First-principles data

Crystal  Symmetry  Method  Remark  Lowest zone-center optical phonon frequency (negative if imaginary) [cm^-1]
HgZn$_{3}$S$_{2}$Se$_{2}$  R3m, rhombohedral  Stillinger-Weber (force field)  -  44.63
BiSbSeTe$_{2}$  C2, monoclinic  DFT-PBEsol  -  32.26
Co2Fe2PtNi3  I4mm  DFT-r2SCAN  -  -41.53
LiAlPb$_{2}$O$_{6}$  R3, rhombohedral  MACE-MPA-0 (machine-learned potential)  -  105.5
MgAuZn2Ge  I4mm  DFT-PBEsol  -  71.44
HfTaGe  I4/mmm, tetragonal  DFT-PBEsol  -  91.09
K$_{2}$Ru$_{4}$As$_{3}$P  Amm2, orthorhombic  SevenNet-l3i5 (machine-learned potential)  -  71.35
Mg$_{6}$Ir$_{2}$Ag  P$\bar{3}$m1, trigonal  DFT-PBEsol  -  54.31
VNi  I4$_{1}$/amd, tetragonal  DFT-PBEsol  -  183.8
VWAs$_{2}$  Pmc2$_{1}$, orthorhombic  MACE-MPA-0 (machine-learned potential)  -  85.04
K$_{5}$CuO$_{2}$Te  P4/mmm, tetragonal  DFT-PBEsol  -  69.13
Co5NiCu  I4mm  EAM (force field)  -  85.96
Ca$_{2}$ScFe$_{3}$O$_{8}$  Cm, monoclinic  MACE-MPA-0 (machine-learned potential)  -  76.75
Zn$_{6}$Te$_{5}$S  I222, orthorhombic  Stillinger-Weber (force field)  doubtful: it relaxed to a cell whose proportions differ from the given one's by over 8%  32.77
Hf$_{2}$TiRuO$_{8}$  C2/m, monoclinic  PET-OMat-S (machine-learned potential)  -  -49.30
Zn$_{3}$Hg$_{2}$SeTe$_{4}$  R3m, rhombohedral  SevenNet-0 (machine-learned potential)  -  18.74